Simulation summary

tetragonal (P42/nmc) ZrO2, clamped to the polar phase's (011) plane at -2% biaxial strain, in its own lowest orientation by r2SCAN+rVV10 -> volume per cation site 33.10 Å³, mean in-plane stress (positive if tensile) -4.5 GPa